[r²SCAN0] Ca2Hf3O8 [C2/m, #12]: static relative permittivity = 13
[DFT-r2SCAN] ScIrO3 [R3c]: D_calc = 8.42 g/cc, energy of cohesion = 6.14 eV atom⁻¹
[HSEsol] ordered Mg0.25Cd0.75Te [Amm2, #38]: magnetization M = 0.0 μ_B/atom
[DFT-r2SCAN] YBiTe3 [Fddd, #70], temperature: 300: c-axis lattice thermal conductivity at 300 K from the Boltzmann transport equation with r2SCAN = 1.06 W/(m K)
[DFT-r2SCAN] FeCoGa [P-3m1, #164]: E_f = -0.1 eV atom⁻¹
[r²SCAN+U] FeWO3N [P-1, #2]: shear modulus μ = 92 GPa, Young modulus = 240 GPa
[r²SCAN+rVV10] KOF [I4mm, #107]: calculated band gap = 3.2 eV
[DFT-r2SCAN] Ti7Pd9Sb9 [C2]: Fermi velocity vF = 1.25 10⁵ m/s
[DFT-r2SCAN] Sc4Zr5(11-26) slab [R-3m, #166]: surface energy γ = 1.6 J/m2
[r²SCAN+U] Zr7Ti2O9 [P-62m, #189]: D_calc = 6.56 g/cc, DOS at the Fermi level = 0.04 per eV per atom
[DFT-HSE06] HfZrO3S [P2_1/c, #14]: calculated minimum direct energy gap = 2.86 eV
[Meep, on r²SCAN+rVV10 with the gap of HSE06] BaBi2O4 [C2/m, #12]: extinction ratio of the wire grid at 193 nm = 57.2 dB, transmittance of the wire-grid polariser at a wavelength of 193 nm = 28 %
[Boltzmann equation in PET-MAD, on a structure that the potential relaxed and DFT didn't] KGaAl2SnP4 [P3m1, #156], temperature: 300: Tr(κL)/3 at 300 K (BTE, ML interatomic potential) = 9.31 W/(m K), highest principal lattice thermal conductivity at 300 K from the Peierls–Boltzmann equation with a machine-learned force field = 12.61 W/(m K), lattice contribution to the thermal conductivity at 300 K, minimized over direction (Boltzmann equation, ML interatomic potential) = 2.71 W/(m K), max/min LTC anisotropy at 300 K (MLIP-BTE) = 4.66, orientation-averaged phonon thermal conductivity at 300 K excluding phonon-isotope scattering (BTE with MLIP force constants) = 9.67 W/(m K), mean relative phonon linewidth at 300 K (BTE, machine-learning potential) = 0.68 %
[DFT-r2SCAN] Al2WN4 [R-3, #148]: volume = 13 Å^3/atom
[DFT-r2SCAN] HfMo(110) slab [Pm-3m, #221]: surface energy γ = 2.1 J/m2
[DFT-r2SCAN] copper gallium sulfide (CuGaS2) [Pna2_1, #33]: E_f = -0.7 eV atom⁻¹
[Boltzmann equation in PET-OMat, on a structure that the potential relaxed and DFT didn't] AgAuInGaTe4 [I-4], temperature: 300: mean relative phonon linewidth at 300 K (BTE, machine-learning potential) = 9.69 %
[r²SCAN+rVV10 with independent particles and HSE06's gap, at long wavelengths] Al5Nb3O12 [P6_3/mmc, #194]: zero-frequency birefringence at the independent-particle level = 0.725, independent-particle refractive index in the long-wavelength limit = 2.49
[r²SCAN+U] Li2VO3 [Cc, #9]: E_f = -2.4 eV atom⁻¹
[DFT-r2SCAN] ErZr2TaRu4 [P4/mmm, #123]: D_calc = 11.30 g/cc, energy above the convex hull of competing phases = 21 meV atom⁻¹, DOS at the Fermi level = 0.23 per eV per atom
[DFT-r2SCAN] AgScO2 [P2/c, #13]: magnetization M = 0.0 μ_B/atom
[r²SCAN+rVV10] Ag2HgGeTe2S2 [C2, #5]: volume = 26 Å^3/atom
[DFT-r2SCAN] Ca2Pd6Be [Fm-3m, #225]: D_calc = 8.18 g/cc, energy above the convex hull of competing phases = -12 meV atom⁻¹, energy of cohesion = 4.27 eV atom⁻¹, DOS at the Fermi level = 0.26 per eV per atom
[DFT-r2SCAN] Ag2GaAlTe4 [I-4], temperature: 300: c-axis lattice thermal conductivity at 300 K from the Boltzmann transport equation with r2SCAN = 1.61 W/(m K)